With HSE06 hybrid DFT, we obtain for Na2CN2 (sodium carbodiimide) (C2/m) (+2% biaxial strain in the (001) plane) a calculated smallest direct gap of 4.481 eV, a hole mass (harmonic mean over directions) of 2.286 m_e, an energy relative to the unstrained cell of 2.637 meV/atom and a mean in-plane stress, positive in tension of 1.421 GPa. With HSE06 hybrid DFT, we obtain for Al2In3P2Sb3 (R3m) a calculated smallest direct gap of 0.321 eV. Calculations on 4H-stannic sulfide with DD-r²SCANH yield a calculated smallest direct gap of 2.805 eV and a median energy of the optical transitions of 6.886 eV. In the lab, SnS2 (CdI2 type, P-3m1) shows a smallest direct gap of 2.88 eV (single crystal, forbidden direct transitions, optical absorption). Calculations on GaN (gallium mononitride) (P42/mnm) with HSEsol yield a calculated smallest direct gap of 3.117 eV and a hole mass (harmonic mean over directions) of 0.852 m_e. When GaN (2H, P63mc) is measured, the band gap is 3.44 eV (direct). When GaN (P63mc) is measured, the hole mass is 0.6 m_e (300 K). Calculations on Ge2H12B2N2 (P21/c) (at 2 GPa) with HSE06 hybrid DFT yield a calculated smallest direct gap of 4.710 eV. With HSE06 hybrid DFT, we obtain for Hg3Sc2Sb4 (P-43m) a calculated smallest direct gap of 1.115 eV. Calculations on SnRaF6 (R-3) with r2SCAN meta-GGA yield a calculated smallest direct gap of 6.197 eV. With r2SCAN meta-GGA, we obtain for HgZnBa2O4 (P2/m) a calculated smallest direct gap of 3.172 eV. Calculations on AlCd2AgTe4 (I-42m) with DFT (PBEsol) yield a calculated smallest direct gap of 0.863 eV. With DFT-LDA, we obtain for BiOF (R-3m) a calculated smallest direct gap of 3.063 eV. In experiments on BiOF (P4/nmm), the band gap is 3.6 eV (direct). Calculations on ZnAl2O4 (zinc aluminate) (P-42m) (on the lattice of CdAl2O4) with GW (G0W0 from r²SCAN) yield a calculated smallest direct gap of 4.992 eV. With sX-LDA, we obtain for SrHOCl (P63mc) (+0.75% biaxial strain in the (11-20) plane) a calculated smallest direct gap of 5.952 eV. With HSEsol, we obtain for C3Se8 (P-1) a calculated smallest direct gap of 2.091 eV. With r2SCAN meta-GGA, we obtain for Zr2SrPbO6 (P4/mmm) (at 6 GPa) a calculated smallest direct gap of 3.709 eV. Calculations on Bi2SnMg (I-42d) (at 6 GPa) with revPBE0 yield a calculated smallest direct gap of 0.861 eV. Calculations on Rb2MgIBr3 (Immm) (at 1.5 GPa) with SCAN0 yield a calculated smallest direct gap of 6.045 eV and a median energy of the optical transitions of 10.39 eV. With r²SCAN+D3(BJ), we obtain for SnHf2S5Se (P3m1) (+1.5% biaxial strain in the (0001) plane) a calculated smallest direct gap of 1.805 eV. Calculations on CrMg3O6 (R3) with HSE06 hybrid DFT yield a calculated smallest direct gap of 2.038 eV and a median energy of the optical transitions of 3.581 eV. Calculations on AlGaCdSe2TeS (P1) with HSE06 hybrid DFT yield a calculated smallest direct gap of 2.418 eV. With HSE06 hybrid DFT, we obtain for GaCsTe2 (Ama2) a calculated smallest direct gap of 2.338 eV. With GLLB-SC, we obtain for HfPbS3 (R3c) a calculated smallest direct gap of 2.436 eV. With HSE06 hybrid DFT, we obtain for ReRb3O4 (Imm2) (-1.2% uniaxial strain along [001]) a calculated smallest direct gap of 3.213 eV and a median energy of the optical transitions of 8.846 eV. Calculations on Cs2Mg2KTlTe4 (Cm) (+4.5% shear strain between [100] and [010]) with r2SCAN meta-GGA yield a calculated smallest direct gap of 2.241 eV. Calculations on GeH3F2NOS (P-1) (at 0.5 GPa) with HSE06+D3 yield a calculated smallest direct gap of 7.055 eV.